Calculated properties

one-shot HSE06 on r2SCAN+rVV10 orbitals and geometries gives a free-standing (001) film of 6 cation layers cut from polar orthorhombic (Pca21) Hf0.5Zr0.5O2 (polar axis c, Hf and Zr in alternate planes, 1×2 cell, with 1 × (F⁻ added on the positive face and O replaced by F on the negative face) per 53 Å² cell) (remark: not checked against measurements) an energy of the parent bulk crystal relative to the bulk monoclinic (P21/c) phase of 66.7 meV per cation.